Simulation summary

Crystal, Symmetry, Theory, Result
Tl4PuCl7, C2/m, HSE06, computed band gap 3.64 eV
tetragonal Al₂AuNiLa, P4/nmm, r2SCAN, occupation n_5d per Au atom 9.5; occupied Au 5d band center relative to the Fermi level -5.50 eV; occupation n_3p per Al atom 2.3; occupied Al 3p band center relative to the Fermi level -2.86 eV